Calculated properties

RPBE//r2SCAN+rVV10 run on α-cristobalite SiO₂(101) at a hydroxyl coverage of 4.9 nm⁻² (one OH per silanol Si), reaction O-SiH3* + Me2NNH2 → O-SiH2(NHNMe2)* + H2 (co-reactant's ligand exchange; following O-H* + SiH3(NiPr2) → O-SiH3* + HNiPr2; the grafted Si is bonded to one O of the surface), simulation box cross-sectional area: 1.63 nm2 (remark: not checked against measurements) finished: reactant adsorption energy (negative if bound) = -0.18 eV, E_rxn (non-interacting reactants to non-interacting products) = -0.43 eV, energy of reaction ΔEr at the most favourable site studied (reactants and products both separated) = -0.55 eV, reaction energy from isolated reactants to adsorbed products (before desorption) = -0.43 eV, E_des of the gas-phase product = 0.00 eV
DFT-r2SCAN run on amorphous In-Ga mixed oxide with a molar In-to-Ga ratio of 2:1, In atom (with a share of the trapped electrons; neighbours O at 2.22, 2.26, 2.28 and 2.49 Å; nearest metal Ga at 2.80 Å; 2.67 Å from the defect) at interstitial H (charge -1; as a hydroxyl; nearest metals Ga at 2.5 Å, In at 2.7 Å, In at 2.8 Å, In at 3.0 Å and In at 3.1 Å) (remark: such values missed their lab check, which had only other elements; a learned potential made the glass; it may ionize in a larger cell; metals trap two of the electrons, and in HSE06 such forms are almost never as stable as charge +1; includes a lasting rearrangement of the glass) finished: QCC C_Q for In-115 = 376 MHz, EFG asymmetry parameter η = 0.61